First-principles data

tetragonal TlCuFe2Se4 (space group P4122) / a study of an altermagnet's splitting in HSE06 (with r2SCAN+rVV10's k-mesh correction) (remark: from a coarse k-mesh) / mean altermagnetic splitting in HSE06: 0.046 eV
orthorhombic CaMn2O4 (space group Fddd) / a study of an altermagnet's splitting in HSE06 (with r2SCAN's k-mesh correction) (remark: from a coarse k-mesh) / mean altermagnetic splitting in HSE06: 0.077 eV
Cs2CoPd2Se4 (space group Fmmm) / a test of r2SCAN+rVV10's magnetic order (no splitting calculated) / mean altermagnetic splitting in HSE06: 0.000 eV
monoclinic MnFeO3 (space group C2) / a study of an altermagnet's splitting in HSE06 (with r2SCAN+U's k-mesh correction) (remark: from a coarse k-mesh) / mean altermagnetic splitting in HSE06: 0.062 eV
monoclinic CaAlIrO5 (space group C2/c) / a test of r2SCAN's magnetic order (no splitting calculated) / mean altermagnetic splitting in HSE06: 0.000 eV
orthorhombic Na2TiCl4 (space group Pbam) / a test of r2SCAN+U+rVV10's magnetic order (no splitting calculated) / mean altermagnetic splitting in HSE06: 0.000 eV
tetragonal BaNi2O2 (space group I41/amd) / a test of r2SCAN's magnetic order (no splitting calculated) / mean altermagnetic splitting in HSE06: 0.000 eV
monoclinic Na3WCl6 (space group P21/c) / a study of an altermagnet's splitting in HSE06 (with r2SCAN+rVV10's k-mesh correction) / mean altermagnetic splitting in HSE06: 0.003 eV
perovskite CuSeO3 / a test of r2SCAN's magnetic order (no splitting calculated) / mean altermagnetic splitting in HSE06: 0.000 eV
CoPO4 (space group C2221) / a study of an altermagnet's splitting in HSE06 (with r2SCAN+U's k-mesh correction) (remark: from a coarse k-mesh) / mean altermagnetic splitting in HSE06: 0.035 eV
CoCrO(AsO4) (space group C2/c) / a study of an altermagnet's splitting in HSE06 (with r2SCAN's k-mesh correction) (remark: from a coarse k-mesh) / mean altermagnetic splitting in HSE06: 0.087 eV
orthorhombic KIrTaO6 (space group Imm2) / a test of r2SCAN+rVV10's magnetic order (no splitting calculated) / mean altermagnetic splitting in HSE06: 0.000 eV
Ba2GdCu3O6 (space group P4/mmm) / a test of r2SCAN's magnetic order (no splitting calculated) / mean altermagnetic splitting in HSE06: 0.000 eV
tetragonal KMnOF2 (space group I4/mcm) / a test of r2SCAN's magnetic order (no splitting calculated) / mean altermagnetic splitting in HSE06: 0.000 eV
tetragonal CsAg2F5 (space group I41md) / a study of an altermagnet's splitting in HSE06 (with r2SCAN's k-mesh correction) / mean altermagnetic splitting in HSE06: 0.039 eV
rhombohedral BiCrO3 (space group R3c) / a study of an altermagnet's splitting in HSE06 (with r2SCAN+U's k-mesh correction) (remark: from a coarse k-mesh) / mean altermagnetic splitting in HSE06: 0.042 eV